In$_2$Pt$_2$Sc (space group Pmmn) by DFT (r2SCAN) → atomic volume 20.2 Å^3/atom
Li5CoIr3 (space group P-62m) by DFT (r2SCAN) → heat of formation 0.02 eV atom⁻¹
NaSi$_{13}$C$_{12}$H$_9$ (space group P1) by DFT (r2SCAN) → magnetic moment 0.00 μ_B/atom
In$_2$HfSiTe (space group P4/nmm) by r²SCAN+rVV10 → atomic volume 23.0 Å^3/atom
AlZn$_2$AgTe$_4$ (space group I$\bar{4}$2m) by DFT (r2SCAN) → theoretical lowest direct bandgap 1.58 eV
ZrTe$_2$ (space group P$\bar{3}$c1) by r²SCAN+rVV10 → ρ$_{calc}$ 5.85 g/cc, E$_{hull}$ (compound itself excluded from the hull) 25 meV atom⁻¹, E$_{coh}$ 4.69 eV atom⁻¹, N(E$_F$) 0.20 per eV per atom; vs experiment: ZrTe2 (P-3m1): density = 6.38 g/cm³, cohesive energy = 4.58 eV per atom (heats of formation)
CoCu$_2$Sr$_2$O$_2$S$_2$ (space group I4/mmm) by hybrid DFT (HSE06) → theoretical lowest direct bandgap 2.63 eV
V2Te (space group Pmmn) by DFT (r2SCAN) → heat of formation -0.13 eV atom⁻¹